First-principles data

Compound; Space group; System; Theory; Remark; Result
bare (110)-oriented Mo; -; band of the symmetric C-H stretch of CH3 bonded to O (one mode per cell) at the reacting site before the step OMe* + H* → MeOH (earlier: MeOH dissociates at a bond to H), cell area 1.1 nm²; r²SCAN+rVV10; not checked against measurements; out-of-plane IR intensity per cell 18 km/mol
extra Ni atom in low-density amorphous SiO2; -; in charge state +2, EF = (E_VBM + E_CBM)/2, averaged over the most favourable site per cell; r²SCAN; "not checked against measurements; the glass is a bond-switching model"; "dissolution energy relative to bulk Ni 4.44 eV; solution energy relative to a free nickel atom -0.16 eV"
gas-phase dissociative ionization e⁻ + Zr(NHMe)(NMe2)3 → Zr(NMe2)3 + NHMe⁺ (rearranged) + 2 e⁻; -; -; ωB97M-V//ωB97X-D3(BJ); not checked against measurements; thermochemical threshold at 0 K 9.94 eV
subsurface interstitial S under the Si-terminated tetragonal WSi2(112) surface; -; 1.2 S atoms/nm², most stable site 2.15 to 4.3 Å deep; rev-vdW-DF2; "this method missed its lab check on pure metals; metastable, as a structure with a displaced host atom lies over 1 eV lower"; "absorption energy (μ_S = E(H2S) − E(H2), gas-phase references, exothermic negative) 5.29 eV; energy relative to adsorbed S 6.67 eV"
zinc-blende GaP; -; substitutional magnesium impurity at the gallium site neighboring a substitutional cadmium impurity at the gallium site, -1 charge state, S = 1/2, symmetry close to Cs; PBEsol on HSE06 geometries; -; "net unpaired spin on all cadmium atoms combined 0.04 electrons; net unpaired spin on all gallium atoms combined 0.09 electrons; net unpaired spin on all magnesium atoms combined 0.02 electrons; net unpaired spin on all phosphorus atoms combined 0.85 electrons"
tetragonal SrTiO3; I4/mcm; substitutional cadmium impurity at the titanium site, charge -1, spin 1/2, about C1 symmetry, nucleus: O with 2 Ti at 1.89 to 2.06 Å and 2 Sr at 2.72 to 2.74 Å, 2.69 Å from the atom with the most spin; HSE06; "this charge is never the stable one; some of the distortion may be the host's own; the sign means little, as η is near 1"; "eQV_zz/h at the ¹⁷O nucleus 1.13 MHz; EFG asymmetry parameter η 0.92"
hcp Ru(0001) / 4 atomic planes of bcc Nb(110) / hcp Ru(0001) junction; -; written from the bottom layer up, lattice-matched with 11:9:11 surface cells, strains up to 0.2%, close-packed rows misoriented by 5° at the lower interface and 5° at the upper; PBEsol + Landauer transport; "the same calculation in r2SCAN missed its lab check on sharp joins of pure metals; an idealized interface"; "AR 1.31 fΩ m²; ⟨R⟩, average electron reflection probability 68.8 %; specific Landauer conductance (per unit area) 0.5245 ×10¹⁵ S/m²"
CH2CH* dissociation to C2H2* + H* at the (100) surface of iridium; -; -; harmonic transition-state theory on RPBE//rev-vdW-DF2; -; "log₁₀ of the forward rate constant kf (s⁻¹) at 200 °C 10.6; log₁₀ of the forward rate constant kf (s⁻¹) at 300 °C 11.1; log₁₀ of the forward rate constant kf (s⁻¹) at 400 °C 11.4; common logarithm of the rate constant of the back reaction in s⁻¹ per site, at 300 °C and unit coverages 4.3"